Computed values

GeO<sub>3</sub>Zn in P3<sub>1</sub>12 by G0W0 with spin-orbit coupling -> computed energy band gap 4.69 eV
H<sub>2</sub>LiP<sub>3</sub> in Cc by r²SCAN -> computed energy band gap 2.29 eV
GdIn13Se21 in P3 by HSE -> computed energy band gap 1.29 eV
LuNbO<sub>6</sub>Sr<sub>2</sub> in P2<sub>1</sub>/c by HSE -> computed energy band gap 4.88 eV
AlGe<sub>4</sub>PdPt<sub>3</sub>Ti<sub>3</sub> in R3m by r²SCAN -> computed energy band gap 0.00 eV
Al<sub>4</sub>Cu<sub>6</sub>Se<sub>16</sub>Zn<sub>7</sub> in I-43m by r²SCAN -> computed energy band gap 0.92 eV
Sc<sub>2</sub>Se<sub>2</sub>Te in Fdd2 by r2SCAN+rVV10 -> computed energy band gap 0.50 eV
BiS<sub>4</sub>Sb in Cmc2<sub>1</sub> by HSE -> computed energy band gap 1.58 eV
Al<sub>4</sub>CsLiSb<sub>2</sub>Te<sub>4</sub> in P1 by HSE -> computed energy band gap 1.86 eV
TeV<sub>7</sub> in Fd-3m by r²SCAN -> computed energy band gap 0.00 eV
Ba<sub>4</sub>BiLiTe<sub>3</sub> in Pnma by r2SCAN+rVV10 -> computed energy band gap 1.31 eV
Ru<sub>3</sub>V in P-3m1 by r²SCAN -> computed energy band gap 0.00 eV
Nb6RhIn in Pm-3 by r²SCAN -> computed energy band gap 0.00 eV
Cd2Nd2Ba2H in I-4 by r2SCAN+rVV10 (remark: 4f levels left out) -> computed energy band gap 0.00 eV
C<sub>20</sub>Si<sub>19</sub> in P31m by HSE -> computed energy band gap 2.60 eV
Cu<sub>2</sub>GeO<sub>4</sub>Zn in Pc by HSE -> computed energy band gap 1.09 eV